Calculated properties

| crystal | space group | theory | magnetic moment [μ_B/atom] |
|---|---|---|---|
| LaTe2 | C2/m | r2SCAN | 0.00 |
| Y7ScTa24N48 | Cm | r2SCANh | 0.00 |